Simulation summary

At the r2SCAN level, trigonal Sr2CN2Cl2 [P-3m1] shows a ΔEf of -1.75 eV/atom.
According to MS-B86bl, PbPtO4 [P2/m] has a ΔEf of -0.48 eV/atom.
According to revTPSS, orthorhombic Ti3TaC3 [Cmcm] (remark: doubtful: it includes the strain energy of another functional's geometry) has a ΔEf of -0.86 eV/atom.
At the PET-MAD-S 1.6 (machine-learned potential) level, PBr5 [P4/nmm] (remark: doubtful: it includes the strain energy of another functional's geometry) shows a ΔEf of -0.37 eV/atom. As measured, PBr5 (Pbcm) has a formation enthalpy of -64.5 kcal/mol, or -0.466 eV/atom (298 K).
According to r2SCAN, Fe4CoNi2 [Fmm2] has a ΔEf of -0.05 eV/atom.
According to HSE06, tetragonal Rh4Zn3Sn [I4/mmm] (remark: doubtful: it includes the strain energy of another functional's geometry) has a ΔEf of -0.68 eV/atom.
At the r2SCAN+SOC level, trigonal Y3TiSn2N2 [P3m1] shows a ΔEf of -1.21 eV/atom.
At the r2SCAN level, trigonal RaSb2O6 [P-31m] shows a ΔEf of -2.12 eV/atom.
According to SevenNet-l3i5 (machine-learned potential), tetragonal CaRhPtSi2 [I-4m2] has a ΔEf of -0.93 eV/atom.
According to rVV10, Rb2LiBiF6 [Fm-3m] has a ΔEf of -2.82 eV/atom.
According to PBEsol, monoclinic WMo3 [P21/m] has a ΔEf of 0.35 eV/atom.
At the MACE-MPA-0+D3(BJ) (machine-learned potential) level, triclinic Ba2Pd2SeS3 [P-1] shows a ΔEf of -1.27 eV/atom.
According to MACE-MPA-0 (machine-learned potential), VBSe [R-3m] (remark: doubtful: it includes the strain energy of another functional's geometry) has a ΔEf of -0.67 eV/atom.
According to AM05, orthorhombic MgIrCuZn [Pmmm] (remark: doubtful: it includes the strain energy of another functional's geometry) has a ΔEf of -0.19 eV/atom.
According to mBEEF, tetragonal Cu3Ag [I4/mmm] has a ΔEf of 0.09 eV/atom.
According to PBEsol, monoclinic V3NiO8 [Cm] has a ΔEf of -2.08 eV/atom.
At the PBE level, orthorhombic Na3FeAs2 [Ibam] shows a ΔEf of -0.33 eV/atom.
At the r2SCAN level, tetragonal FeCo3Cd4 [P4/mmm] (remark: doubtful: it includes the strain energy of another functional's geometry) shows a ΔEf of 0.32 eV/atom.
According to r2SCAN, hexagonal NbAuIn [P63/mmc] has a ΔEf of -0.05 eV/atom.
At the PET-MAD-S 1.6 (machine-learned potential) level, tetragonal AgIn3Sb2Te2 [P-4m2] shows a ΔEf of -0.30 eV/atom.
According to PBEsol, tetragonal Ti4Mn [I4/m] has a ΔEf of -0.14 eV/atom.
At the r2SCAN level, trigonal CdHg2ZnS4 [P3m1] shows a ΔEf of -0.55 eV/atom.
According to PBEsol, orthorhombic RbNbS3 [Amm2] has a ΔEf of -1.03 eV/atom.
At the PET-MAD-S 1.6 (machine-learned potential) level, cubic AgYPo2 [Fd-3m] shows a ΔEf of -0.71 eV/atom.
At the r2SCAN+D4 level, Cu3AgCd2Si2S4Te4 [C2] (remark: doubtful: it includes the strain energy of another functional's geometry) shows a ΔEf of -0.38 eV/atom.
At the PET-MAD-S 1.6 (machine-learned potential) level, cubic FrKAlAgCl6 [F-43m] shows a ΔEf of -1.78 eV/atom.
According to MS0, Na2AgAuSe2 [P-6m2] has a ΔEf of -0.61 eV/atom.
According to r2SCAN, trigonal CuAu5Ga2Bi2 [P3m1] (remark: doubtful: it includes the strain energy of another functional's geometry) has a ΔEf of 0.01 eV/atom.
According to LAK, tetragonal Pt4NiAg [P4/mmm] (magnetic ordering: ferromagnetic) (remark: doubtful: it includes the strain energy of another functional's geometry) has a ΔEf of -0.08 eV/atom.
At the PBEsol level, cubic NbNi4Co [F-43m] shows a ΔEf of -0.15 eV/atom.
At the PBEsol level, tetragonal HgSnSTe [I-4m2] shows a ΔEf of -0.21 eV/atom.
At the MACE-MPA-0 (machine-learned potential) level, tetragonal RhPd [I41/amd] shows a ΔEf of 0.08 eV/atom.